Relaxed structures from a DFT study of the reaction O-H* + TiI4 → O-TiI3* + HI (first ligand exchange) on hydroxylated monoclinic HfO2(-111), with 2.3 terminal OH and 2.3 bridging OH per nm²

They can include metastable forms, forms that only their symmetry keeps from distorting, and reference structures, such as a clean host or a free molecule. Many lattices were held, and may come from another functional. Learned potentials proposed many of the starting structures, and made any amorphous part.

A slab (12 H, 36 Hf, 4 I, 78 O and 1 Ti atoms), relaxed in r2SCAN+rVV10 with the first 45 atoms held:
131
Lattice="11.8704 0 0 -4.9449 11.0328 0 0 0 27.5" pbc="T T F"
H 5.751 0.775 6.004
H 0.148 4.439 6
H 6.411 8.122 6.001
O 6.536 0.742 6.556
O 0.933 4.409 6.553
O 7.196 8.091 6.554
H 7.313 2.317 6.789
H 1.708 5.995 6.787
H -3.897 9.674 6.787
O 7.827 3.063 7.194
O 2.221 6.74 7.193
O -3.384 10.418 7.194
O 10.59 0.437 7.717
O 4.985 4.115 7.717
O -0.62 7.793 7.717
O 4.18 0.523 7.891
O -1.425 4.201 7.891
O 4.84 7.878 7.891
O 1.743 1.992 8.309
Hf 9.5 2.307 8.263
O 8.008 5.67 8.308
Hf 3.895 5.984 8.263
O 2.403 9.348 8.307
Hf -1.71 9.662 8.263
Hf 6.26 0.164 8.485
O 8.253 0.694 8.528
Hf 3.756 2.563 8.468
Hf 0.655 3.841 8.484
O 2.648 4.372 8.528
Hf -1.849 6.241 8.467
Hf 6.92 7.519 8.484
O -2.957 8.05 8.527
Hf 4.416 9.918 8.467
Hf 0.508 0.409 8.787
Hf 6.774 4.087 8.787
Hf 1.168 7.764 8.787
O 5.817 2.115 9.188
O 0.213 5.793 9.187
O 6.478 9.47 9.187
O -0.555 2.245 9.378
O 5.71 5.923 9.378
O 0.105 9.6 9.378
O 8.502 3.201 9.728
O 2.897 6.879 9.728
O -2.708 10.556 9.728
O 3.701 2.78 10.437
O -1.903 6.44 10.43
O 4.361 10.115 10.433
O 6.608 0.149 10.786
O 1.014 3.832 10.789
O 7.271 7.517 10.789
O 0.206 0.297 10.943
O 6.468 3.982 10.944
O 0.861 7.649 10.932
Hf 5.486 1.992 11.305
Hf -0.102 5.65 11.287
Hf 6.146 9.335 11.284
Hf 0.384 9.633 11.535
O 4.219 0.415 11.595
Hf -0.267 2.289 11.563
O -1.38 4.09 11.597
Hf 5.992 5.967 11.578
O 4.882 7.766 11.604
O 9.633 1.668 11.682
Hf 8.518 3.48 11.743
O 4.031 5.366 11.71
O -1.605 9.044 11.663
Hf -2.699 10.87 11.741
Hf 2.906 7.173 11.755
Hf 8.353 0.112 11.975
Hf 2.764 3.794 12.004
Hf -2.844 7.472 11.962
O 1.76 1.806 12.348
O 8.04 5.468 12.324
O 2.41 9.146 12.338
O 7.243 1.951 12.494
O 1.64 5.633 12.51
O -3.99 9.314 12.534
O -1.051 6.691 12.82
O 4.535 2.988 12.859
O 5.204 10.308 12.853
O -0.285 2.573 13.592
O 6.044 6.309 13.63
O 0.337 9.866 13.565
O 8.828 3.522 13.908
O 3.217 7.227 13.94
O -2.403 10.884 13.884
O 3.058 11.017 14.037
O 2.42 3.648 14.097
O -3.187 7.358 14.053
Hf 7.769 5.331 14.428
Hf 1.454 1.703 14.502
Hf 2.104 9.055 14.49
O 5.588 1.376 14.722
Hf -3.605 9.309 14.692
Hf 7.593 1.911 14.785
O 0 5.073 14.76
Hf 1.993 5.601 14.812
Hf -1.092 6.909 14.775
Hf 5.143 10.589 14.804
O 0.24 0.093 14.927
Hf 4.487 3.201 14.858
O 6.522 3.751 14.905
O 0.909 7.448 14.992
O 6.313 8.734 15.012
Hf -0.605 10.838 15.039
Hf -1.272 3.493 15.101
Hf 4.946 7.173 15.123
O 9.67 1.532 15.337
O 4.088 5.246 15.294
O -1.634 8.926 15.426
O -2.319 5.405 15.451
O 3.9 9.074 15.497
O 3.244 1.624 15.56
O 0.426 2.701 16.102
O 1.039 10.042 16.074
O 6.825 6.148 16.212
H 0.95 3.439 16.521
H 1.585 10.801 16.471
O 7.295 1.133 16.645
O 1.753 4.985 16.719
O -3.748 9.269 16.934
H 8 1.2 17.297
H 2.521 4.959 17.302
H -3.03 8.847 17.429
H 7.296 8.984 17.355
Ti 6.745 5.548 17.841
I 8.886 3.759 18.026
I 5.029 3.482 18.109
I 4.543 7.307 18.139
I 8.036 7.075 19.607

A slab (11 H, 36 Hf, 3 I, 78 O and 1 Ti atoms), relaxed in r2SCAN+rVV10 with the first 45 atoms held:
129
Lattice="11.8704 0 0 -4.9449 11.0328 0 0 0 27.5" pbc="T T F"
H 5.751 0.775 6.004
H 0.148 4.439 6
H 6.411 8.122 6.001
O 6.536 0.742 6.556
O 0.933 4.409 6.553
O 7.196 8.091 6.554
H 7.313 2.317 6.789
H 1.708 5.995 6.787
H -3.897 9.674 6.787
O 7.827 3.063 7.194
O 2.221 6.74 7.193
O -3.384 10.418 7.194
O 10.59 0.437 7.717
O 4.985 4.115 7.717
O -0.62 7.793 7.717
O 4.18 0.523 7.891
O -1.425 4.201 7.891
O 4.84 7.878 7.891
O 1.743 1.992 8.309
Hf 9.5 2.307 8.263
O 8.008 5.67 8.308
Hf 3.895 5.984 8.263
O 2.403 9.348 8.307
Hf -1.71 9.662 8.263
Hf 6.26 0.164 8.485
O 8.253 0.694 8.528
Hf 3.756 2.563 8.468
Hf 0.655 3.841 8.484
O 2.648 4.372 8.528
Hf -1.849 6.241 8.467
Hf 6.92 7.519 8.484
O -2.957 8.05 8.527
Hf 4.416 9.918 8.467
Hf 0.508 0.409 8.787
Hf 6.774 4.087 8.787
Hf 1.168 7.764 8.787
O 5.817 2.115 9.188
O 0.213 5.793 9.187
O 6.478 9.47 9.187
O -0.555 2.245 9.378
O 5.71 5.923 9.378
O 0.105 9.6 9.378
O 8.502 3.201 9.728
O 2.897 6.879 9.728
O -2.708 10.556 9.728
O 3.696 2.753 10.43
O -1.907 6.451 10.44
O 4.36 10.118 10.434
O 6.603 0.142 10.783
O 1.003 3.824 10.781
O 7.282 7.511 10.797
O 0.208 0.289 10.94
O 6.477 3.983 10.937
O 0.862 7.66 10.94
Hf 5.493 1.975 11.287
Hf -0.121 5.661 11.304
Hf 6.152 9.334 11.293
Hf -0.27 2.275 11.532
Hf 5.998 5.964 11.537
O 4.225 0.41 11.633
O -1.383 4.086 11.607
O 4.883 7.773 11.606
Hf 0.383 9.634 11.581
O 9.623 1.678 11.661
Hf 8.512 3.487 11.75
O 4.02 5.371 11.665
Hf 2.9 7.182 11.746
O -1.593 9.031 11.678
Hf -2.69 10.843 11.755
Hf 8.355 0.119 11.976
Hf 2.756 3.807 11.96
Hf -2.829 7.456 12.012
O 1.773 1.781 12.348
O 8.042 5.476 12.363
O 2.409 9.164 12.354
O 7.229 1.94 12.489
O 1.632 5.638 12.486
O -3.974 9.303 12.533
O 4.559 3.027 12.815
O 5.203 10.358 12.84
O -1.058 6.66 12.87
O -0.285 2.532 13.556
O 5.997 6.238 13.566
O 0.316 9.851 13.634
O 8.791 3.483 13.894
O 3.203 7.205 13.9
O 2.417 3.685 14.03
O -2.383 10.844 13.96
O -3.129 7.361 14.138
O 3.084 11.019 14.072
Hf 1.459 1.693 14.483
Hf 7.726 5.339 14.488
Hf 2.107 9.038 14.495
O 5.591 1.411 14.746
O -0.01 5.049 14.743
O 6.254 8.755 14.74
Hf 7.592 1.921 14.804
Hf 4.491 3.254 14.768
Hf 1.99 5.602 14.776
Hf -3.655 9.307 14.755
Hf 5.132 10.569 14.804
Hf -1.09 6.818 14.892
O 0.23 0.097 14.973
Hf -1.271 3.438 15.03
O 6.51 3.774 14.979
Hf 4.99 7.157 15.023
O 0.906 7.431 14.961
Hf -0.589 10.908 15.148
O 9.665 1.556 15.399
O 4.066 5.264 15.369
O 3.254 1.751 15.465
O 9.499 5.255 15.509
O 3.924 9.01 15.552
O -1.601 8.948 15.668
O 0.422 2.7 16.067
O 6.663 6.362 16.087
O 1.157 10.067 16.059
H 0.951 3.448 16.472
H 1.651 10.779 16.539
H 7.164 7.032 16.588
O 7.318 1.373 16.734
O 1.759 4.917 16.677
O -3.865 8.802 16.773
H 2.54 4.88 17.238
H 8.08 1.374 17.32
Ti -2.336 8.836 17.596
I -0.744 6.699 17.947
I 3.73 0.176 18.146
I -3.327 8.593 20.041

A slab (11 H, 36 Hf, 3 I, 78 O and 1 Ti atoms), relaxed in r2SCAN+rVV10 with the first 45 atoms held:
129
Lattice="11.8704 0 0 -4.9449 11.0328 0 0 0 27.5" pbc="T T F"
H 5.751 0.775 6.004
H 0.148 4.439 6
H 6.411 8.122 6.001
O 6.536 0.742 6.556
O 0.933 4.409 6.553
O 7.196 8.091 6.554
H 7.313 2.317 6.789
H 1.708 5.995 6.787
H -3.897 9.674 6.787
O 7.827 3.063 7.194
O 2.221 6.74 7.193
O -3.384 10.418 7.194
O 10.59 0.437 7.717
O 4.985 4.115 7.717
O -0.62 7.793 7.717
O 4.18 0.523 7.891
O -1.425 4.201 7.891
O 4.84 7.878 7.891
O 1.743 1.992 8.309
Hf 9.5 2.307 8.263
O 8.008 5.67 8.308
Hf 3.895 5.984 8.263
O 2.403 9.348 8.307
Hf -1.71 9.662 8.263
Hf 6.26 0.164 8.485
O 8.253 0.694 8.528
Hf 3.756 2.563 8.468
Hf 0.655 3.841 8.484
O 2.648 4.372 8.528
Hf -1.849 6.241 8.467
Hf 6.92 7.519 8.484
O -2.957 8.05 8.527
Hf 4.416 9.918 8.467
Hf 0.508 0.409 8.787
Hf 6.774 4.087 8.787
Hf 1.168 7.764 8.787
O 5.817 2.115 9.188
O 0.213 5.793 9.187
O 6.478 9.47 9.187
O -0.555 2.245 9.378
O 5.71 5.923 9.378
O 0.105 9.6 9.378
O 8.502 3.201 9.728
O 2.897 6.879 9.728
O -2.708 10.556 9.728
O 3.699 2.748 10.433
O -1.901 6.452 10.437
O 4.36 10.121 10.433
O 6.604 0.156 10.786
O 1.005 3.841 10.785
O 7.28 7.513 10.797
O 0.193 0.289 10.928
O 6.469 3.97 10.94
O 0.865 7.657 10.94
Hf 5.484 1.984 11.312
Hf -0.12 5.657 11.288
Hf 6.157 9.344 11.299
Hf -0.283 2.282 11.519
Hf 6.001 5.956 11.536
O 4.228 0.403 11.629
O -1.389 4.088 11.597
O 4.887 7.775 11.603
Hf 0.392 9.638 11.575
O 9.614 1.681 11.665
O 4.014 5.373 11.663
Hf 2.909 7.198 11.739
O -1.577 9.026 11.692
Hf -2.682 10.834 11.745
Hf 8.504 3.484 11.761
Hf 8.348 0.118 11.981
Hf 2.78 3.801 11.961
Hf -2.849 7.463 12.001
O 1.74 1.779 12.297
O 8.043 5.459 12.343
O 2.419 9.172 12.338
O 7.219 1.939 12.53
O 1.625 5.651 12.516
O -3.948 9.322 12.519
O 5.191 10.371 12.831
O 4.543 2.996 12.864
O -1.057 6.646 12.859
O 5.991 6.208 13.546
O -0.31 2.549 13.566
O 0.371 9.858 13.632
O 8.813 3.496 13.933
O 3.178 7.24 13.877
O 2.39 3.674 13.996
O -2.352 10.95 13.988
O -3.203 7.308 14.077
O 3.066 11.01 14.083
Hf 1.415 1.668 14.39
Hf 7.728 5.356 14.498
Hf 2.123 9.027 14.507
Hf 1.976 5.6 14.692
O 6.258 8.75 14.66
Hf 7.54 1.901 14.822
O 0.009 5.02 14.831
Hf -1.122 6.845 14.825
Hf -3.613 9.274 14.819
Hf 5.145 10.559 14.796
O 0.227 0.073 14.932
O 5.458 1.395 14.877
Hf 4.485 3.291 14.88
O 6.505 3.758 14.937
Hf 5.012 7.176 14.996
O 0.915 7.398 15.036
Hf -1.284 3.431 15.075
Hf -0.603 10.739 15.189
O 4.012 5.319 15.277
O -1.546 8.825 15.324
O 9.652 1.559 15.417
O -2.352 5.3 15.571
O 3.939 9.011 15.555
O 3 1.983 15.689
O 6.645 6.369 16.049
O 0.486 2.599 16.098
O 1.143 10.005 16.113
H 7.167 7.12 16.478
H 1.632 10.76 16.549
O 7.326 1.254 16.721
O 1.933 4.695 16.723
O 7.871 8.556 16.67
Ti 1.944 2.775 17.193
H 2.714 5.027 17.205
H 8.095 1.242 17.298
H -3.367 8.704 17.382
I -2.017 11.015 17.908
I 4.638 3.5 18.034
I 0.768 2.835 19.525

A slab (11 H, 36 Hf, 3 I, 78 O and 1 Ti atoms), relaxed in r2SCAN+rVV10 with the first 45 atoms held:
129
Lattice="11.8704 0 0 -4.9449 11.0328 0 0 0 27.5" pbc="T T F"
H 5.751 0.775 6.004
H 0.148 4.439 6
H 6.411 8.122 6.001
O 6.536 0.742 6.556
O 0.933 4.409 6.553
O 7.196 8.091 6.554
H 7.313 2.317 6.789
H 1.708 5.995 6.787
H -3.897 9.674 6.787
O 7.827 3.063 7.194
O 2.221 6.74 7.193
O -3.384 10.418 7.194
O 10.59 0.437 7.717
O 4.985 4.115 7.717
O -0.62 7.793 7.717
O 4.18 0.523 7.891
O -1.425 4.201 7.891
O 4.84 7.878 7.891
O 1.743 1.992 8.309
Hf 9.5 2.307 8.263
O 8.008 5.67 8.308
Hf 3.895 5.984 8.263
O 2.403 9.348 8.307
Hf -1.71 9.662 8.263
Hf 6.26 0.164 8.485
O 8.253 0.694 8.528
Hf 3.756 2.563 8.468
Hf 0.655 3.841 8.484
O 2.648 4.372 8.528
Hf -1.849 6.241 8.467
Hf 6.92 7.519 8.484
O -2.957 8.05 8.527
Hf 4.416 9.918 8.467
Hf 0.508 0.409 8.787
Hf 6.774 4.087 8.787
Hf 1.168 7.764 8.787
O 5.817 2.115 9.188
O 0.213 5.793 9.187
O 6.478 9.47 9.187
O -0.555 2.245 9.378
O 5.71 5.923 9.378
O 0.105 9.6 9.378
O 8.502 3.201 9.728
O 2.897 6.879 9.728
O -2.708 10.556 9.728
O 3.696 2.758 10.431
O -1.906 6.451 10.441
O 4.359 10.119 10.433
O 6.602 0.143 10.783
O 1.006 3.823 10.783
O 7.282 7.511 10.795
O 0.209 0.289 10.939
O 6.477 3.983 10.939
O 0.862 7.66 10.94
Hf 5.492 1.976 11.288
Hf -0.118 5.66 11.303
Hf 6.15 9.334 11.292
Hf -0.269 2.274 11.532
Hf 5.999 5.965 11.537
O 4.226 0.409 11.635
O -1.381 4.085 11.606
O 4.881 7.774 11.601
Hf 0.383 9.634 11.582
O 9.625 1.677 11.661
Hf 8.513 3.486 11.749
O 4.022 5.372 11.674
Hf 2.898 7.183 11.746
O -1.593 9.029 11.675
Hf -2.688 10.84 11.752
Hf 8.355 0.119 11.976
Hf 2.755 3.809 11.969
Hf -2.831 7.456 12.01
O 1.777 1.778 12.347
O 8.048 5.474 12.361
O 2.407 9.167 12.354
O 7.23 1.94 12.489
O 1.632 5.639 12.485
O -3.974 9.303 12.53
O 4.553 3.021 12.818
O 5.202 10.358 12.838
O -1.055 6.661 12.871
O -0.281 2.532 13.556
O 6.019 6.265 13.559
O 0.312 9.837 13.639
O 8.799 3.481 13.891
O 3.196 7.22 13.904
O 2.402 3.677 14.045
O -2.379 10.834 13.959
O -3.123 7.366 14.138
O 3.086 11.018 14.073
Hf 1.469 1.687 14.474
Hf 7.726 5.338 14.483
Hf 2.108 9.037 14.499
O 5.599 1.401 14.746
O 6.255 8.758 14.736
Hf -3.658 9.309 14.75
Hf 7.596 1.92 14.806
Hf 4.493 3.25 14.773
O -0.011 5.051 14.753
Hf 2.006 5.605 14.792
Hf 5.133 10.569 14.803
Hf -1.087 6.815 14.885
O 0.229 0.101 14.962
Hf -1.269 3.439 15.024
O 6.518 3.769 14.969
Hf 4.99 7.157 15.019
O 0.904 7.428 14.987
Hf -0.582 10.906 15.151
O 4.098 5.249 15.279
O 9.671 1.559 15.402
O 3.257 1.737 15.461
O 9.498 5.256 15.504
O 3.928 9.013 15.553
O -1.605 8.936 15.695
O 0.44 2.704 16.072
O 6.662 6.358 16.085
O 1.16 10.065 16.065
H 0.998 3.411 16.475
H 1.654 10.778 16.542
H 7.154 7.009 16.614
O 7.322 1.37 16.734
O 1.903 5.068 16.719
O -3.889 8.874 16.78
H 8.082 1.373 17.323
H 1.217 5.413 17.302
Ti -2.364 8.876 17.596
I -0.894 6.645 18.035
I 3.743 0.189 18.148
I -3.379 8.685 20.041

A slab (11 H, 36 Hf, 3 I, 78 O and 1 Ti atoms), relaxed in r2SCAN+rVV10 with the first 45 atoms held:
129
Lattice="11.8704 0 0 -4.9449 11.0328 0 0 0 27.5" pbc="T T F"
H 5.751 0.775 6.004
H 0.148 4.439 6
H 6.411 8.122 6.001
O 6.536 0.742 6.556
O 0.933 4.409 6.553
O 7.196 8.091 6.554
H 7.313 2.317 6.789
H 1.708 5.995 6.787
H -3.897 9.674 6.787
O 7.827 3.063 7.194
O 2.221 6.74 7.193
O -3.384 10.418 7.194
O 10.59 0.437 7.717
O 4.985 4.115 7.717
O -0.62 7.793 7.717
O 4.18 0.523 7.891
O -1.425 4.201 7.891
O 4.84 7.878 7.891
O 1.743 1.992 8.309
Hf 9.5 2.307 8.263
O 8.008 5.67 8.308
Hf 3.895 5.984 8.263
O 2.403 9.348 8.307
Hf -1.71 9.662 8.263
Hf 6.26 0.164 8.485
O 8.253 0.694 8.528
Hf 3.756 2.563 8.468
Hf 0.655 3.841 8.484
O 2.648 4.372 8.528
Hf -1.849 6.241 8.467
Hf 6.92 7.519 8.484
O -2.957 8.05 8.527
Hf 4.416 9.918 8.467
Hf 0.508 0.409 8.787
Hf 6.774 4.087 8.787
Hf 1.168 7.764 8.787
O 5.817 2.115 9.188
O 0.213 5.793 9.187
O 6.478 9.47 9.187
O -0.555 2.245 9.378
O 5.71 5.923 9.378
O 0.105 9.6 9.378
O 8.502 3.201 9.728
O 2.897 6.879 9.728
O -2.708 10.556 9.728
O 3.709 2.778 10.428
O -1.911 6.447 10.432
O 4.372 10.141 10.449
O 6.63 0.151 10.799
O 1.004 3.827 10.767
O 7.27 7.521 10.794
O 0.204 0.289 10.946
O 6.476 3.986 10.942
O 0.861 7.657 10.934
Hf 5.506 1.979 11.29
Hf -0.116 5.651 11.285
Hf 6.131 9.348 11.32
Hf -0.269 2.279 11.54
Hf 0.394 9.643 11.53
O 4.22 0.419 11.566
O -1.386 4.091 11.596
Hf 5.998 5.972 11.559
O 4.872 7.765 11.592
O 9.635 1.675 11.711
O 4.031 5.365 11.704
Hf 2.899 7.171 11.746
O -1.597 9.043 11.681
Hf -2.695 10.862 11.738
Hf 8.509 3.5 11.758
Hf 8.384 0.104 12.033
Hf 2.754 3.796 11.967
Hf -2.851 7.467 11.977
O 1.767 1.804 12.324
O 2.426 9.149 12.348
O 8.023 5.486 12.364
O 7.245 1.959 12.506
O 1.623 5.617 12.478
O -3.982 9.3 12.551
O 4.542 2.995 12.827
O -1.067 6.682 12.831
O 5.216 10.264 12.941
O 0.384 9.94 13.546
O -0.268 2.578 13.558
O 6.035 6.351 13.603
O 8.795 3.566 13.918
O 3.151 7.17 13.899
O -2.365 10.915 13.882
O 8.022 0.014 14.105
O 2.413 3.648 14.054
O -3.176 7.36 14.095
Hf 1.465 1.71 14.481
Hf 7.731 5.393 14.529
Hf 2.102 9.051 14.479
O 5.605 1.419 14.72
O -0.02 5.08 14.694
Hf -3.539 9.333 14.705
O 0.261 0.085 14.834
Hf 7.594 1.958 14.797
Hf 4.485 3.209 14.787
Hf 1.958 5.591 14.777
Hf -1.105 6.892 14.793
Hf -1.262 3.492 15.027
O 6.496 3.807 14.987
O 0.889 7.452 14.992
Hf 5.149 10.633 14.977
Hf -0.574 10.87 15.027
Hf 4.885 7.107 15.061
O 4.058 5.215 15.284
O 6.356 8.727 15.312
O -1.525 8.951 15.32
O 9.664 1.621 15.354
O 3.914 9.004 15.383
O 3.263 1.666 15.556
O -2.331 5.358 15.565
O 0.415 2.71 16.061
O 1.079 10.088 16.075
O 6.77 6.436 16.156
H 0.939 3.441 16.497
H 1.607 10.837 16.48
O 7.317 1.322 16.701
O 1.703 4.963 16.682
O -3.553 9.041 16.807
Ti 6.795 7.905 17.219
H 8.072 1.221 17.293
H 2.441 5.017 17.299
H -2.729 8.937 17.296
I 5.669 10.578 17.974
I 4.264 7.097 18.06
I 8.114 7.071 19.331
